Task: estimate the r2SCAN on r2SCAN+rVV10 geometries result for a surface Co atom (bonded to H and 9 Co; level with the adsorbate-free surface's top heavy atom; one of 2 alike) beside reacted BuSH (split into C4H9S (on Co) and H (on Co)) on clean Co(0001) surface (1.19 nm⁻² coverage) (remark: other products may be lower).
Answer: ground-state partial charge on Co from Bader analysis 0.05 e, final-state partial charge on Co from Bader analysis, including the charge of the core hole -0.06 e, local spin magnetic moment on Co in the ground state 1.78 Bohr magnetons and spin magnetic moment localised on the cobalt site with the core-level vacancy present 0.47 Bohr magnetons

Task: estimate the r2SCAN on r2SCAN+rVV10 geometries result for a surface Co atom (bonded to 7 Si, and to C of the adsorbate; 0.2 Å below the adsorbate-free surface's top heavy atom) beside intact adsorbed Mo(CO)6 on adsorbate-free CoSi2(111) cut to expose an intact Si-Co-Si sandwich layer (0.91 nm⁻² coverage) (remark: at best metastable, as a reacted form is lower).
Answer: ground-state partial charge on Co from Bader analysis -0.60 e and final-state partial charge on Co from Bader analysis, including the charge of the core hole -0.43 e